Computed values

tetragonal Ge5N8Si (I-4), neutral Ge monovacancy (VGe) (site 2 of 2), supercell size: 28 atoms by r²SCAN → average outward relaxation of the first-neighbor shell around the defect -0.004 Å, max. displacement of host atoms 0.080 Å
trigonal AsIn2P (P3m1), neutral P monovacancy (VP) (site 2 of 2), supercell size: 32 atoms by GGA-PBE → average outward relaxation of the first-neighbor shell around the defect -0.131 Å, max. displacement of host atoms 0.381 Å
monoclinic Ga6NbV (C2/m), neutral Ga monovacancy (v(Ga)) (next to 8 Ga, 2 Nb and 2 V), supercell size: 24 atoms by GGA-PBEsol → average outward relaxation of the first-neighbor shell around the defect -0.052 Å, max. displacement of host atoms 0.145 Å
rock-salt silver(I) chloride (Fm-3m), neutral Ag monovacancy (VAg), supercell size: 32 atoms by GGA-PBEsol → average outward relaxation of the first-neighbor shell around the defect 0.081 Å, max. displacement of host atoms 0.081 Å
hexagonal GaInTe2 (P-6m2), neutral In monovacancy (VIn), supercell size: 32 atoms by PBE+D3(BJ) → average outward relaxation of the first-neighbor shell around the defect -0.733 Å, max. displacement of host atoms 1.340 Å
orthorhombic GeO8Sn3 (Immm), neutral Sn monovacancy (VSn) (site 2 of 2), supercell size: 24 atoms by GGA-PBE → average outward relaxation of the first-neighbor shell around the defect 0.065 Å, max. displacement of host atoms 0.114 Å
rhombohedral KLiO6Ta2 (R3), neutral O monovacancy (VO) (4-fold site), supercell size: 30 atoms by r²SCAN → average outward relaxation of the first-neighbor shell around the defect 0.104 Å, max. displacement of host atoms 0.880 Å
orthorhombic Mg5O6Zn (Cmmm), neutral Zn antisite on the Mg site (ZnMg) (site 2 of 3), supercell size: 24 atoms by GGA-PBEsol → average outward relaxation of the first-neighbor shell around the defect 0.024 Å, max. displacement of host atoms 0.029 Å